PbTe (100) on a ScPdSb (100) substrate | r²SCAN+rVV10 with HSE06 band edges | valence offset (film less substrate): -1.11 eV | conduction offset (film less substrate): -1.13 eV
NaCl (100) on a hexagonal CuAlO2 (10-10) substrate | r²SCAN+rVV10 with HSE06 band edges | valence offset (film less substrate): -2.04 eV | conduction offset (film less substrate): 1.15 eV
P-6m2 LiPd(10-10) on Pnnm In4Te3(010) | r²SCAN+rVV10 (remark: this method failed a lab check: work of separation) | work of separation: 1.05 J/m²
MgAl2Se4/W0.25Mo0.75Te2 van der Waals heterostructure | HSE06 with r²SCAN's spin-orbit shift | theoretical lower sheet's gap: 1.33 eV | theoretical upper sheet's gap: 2.10 eV
monolayer ZrSe2 in contact with RhTe2 | r²SCAN+rVV10 with HSE06 band edges (remark: this method failed a lab check: a barrier's change between two contacts, against spectra) | electron barrier: 0.270 eV | hole barrier: 0.773 eV
CoGa3 (001) deposited on TiC (100) | r²SCAN+rVV10 | work of separation: 2.41 J/m² | shortest distance across: 2.01 Å | contact potential: 0.0989 eV
V5Si3 (110)/Ag2BaSnS4 (001) Schottky contact | r²SCAN+rVV10 with HSE06 band edges (remark: this method failed a lab check: a barrier's change between two metals on one substrate) | electron barrier: 1.07 eV | hole barrier: 0.255 eV
SnS/BiTeI van der Waals heterostructure | r²SCAN+rVV10 (remark: unreliable, as it has next to no gap) | binding energy: 14.0 meV/Å² | spacing: 3.51 Å | interface dipole: -0.0121 eV
cubic C (111) deposited on AgGaS2 (101) | r²SCAN+rVV10 | shortest distance across: 1.85 Å
W(110) on ZrO2-ended BaZrO3(001) (cubic perovskite structure) | r²SCAN+rVV10 | spacing: 1.76 Å
BaZnF4 (110) on a Si2N2O (100) substrate | r²SCAN+rVV10 with HSE06 band edges | valence offset (film less substrate): -1.87 eV | conduction offset (film less substrate): -1.36 eV
AlP (100) on a CdCN2 (01-12) substrate | r²SCAN+rVV10 with HSE06 band edges | valence offset (film less substrate): 0.807 eV | conduction offset (film less substrate): -0.525 eV
diaspore-type GaHO2 | an estimate of the branch point (r²SCAN+rVV10) | height of the branch point above the valence-band top: 3.81 eV
bcc Li, partner: sapphire(0001), face: (1 1 0) | DFT (r2SCAN) | work of adhesion to sapphire(0001) by r2SCAN: 1.89 J/m² | wetting ratio with sapphire(0001) by r2SCAN: 1.88 | energy of the interface with sapphire(0001) by r2SCAN: 0.49 J/m²
WS2/In2Se3-up van der Waals heterostructure | r²SCAN+rVV10 | binding energy: 15.5 meV/Å² | spacing: 3.41 Å | interface dipole: -0.146 eV
Se (10-10) on a rhombohedral BaTiO3 (11-20) substrate | r²SCAN+rVV10 with HSE06 band edges | valence offset (film less substrate): 1.50 eV | conduction offset (film less substrate): -0.592 eV
MgBr2/SnS van der Waals heterostructure | r²SCAN+rVV10 with HSE06 band edges | electron barrier from the lower sheet into the upper: 0.791 eV
W2C (010) deposited on ScB12 (110), fit 2 | r²SCAN+rVV10 | work of separation: 4.63 J/m² | shortest distance across: 1.60 Å | contact potential: -0.758 eV
ZrS3 (001) on a BaHI (001) substrate | r²SCAN+rVV10 with HSE06 band edges | valence offset (film less substrate): -0.522 eV | conduction offset (film less substrate): -2.05 eV
BaS (100) on a TlInS2 (0001) substrate | r²SCAN+rVV10 with HSE06 band edges | valence offset (film less substrate): -1.12 eV | conduction offset (film less substrate): 1.16 eV
monolayer WSe2 on PdTe2 | r²SCAN+rVV10 | unrelaxed work of separation: 0.286 J/m² | spacing: 3.52 Å | work function of the contact: 4.80 eV | change of vacuum level on adding the sheet: -0.128 eV
Fm-3m Au(111) on Pa-3 SrN2O6(111) | r²SCAN+rVV10 with HSE06 band edges (remark: this method failed a lab check: a barrier's change between two metals on one substrate) | electron barrier: 0.745 eV | hole barrier: 5.04 eV
Mn3SiW2 (P6_3/mmc, no. 194) | DFT (r2SCAN) | volume: 13 Å³/atom
Al (100) deposited on SrNb4O6 (001) | r²SCAN+rVV10 | work of separation: 1.11 J/m² | shortest distance across: 1.96 Å | contact potential: 1.31 eV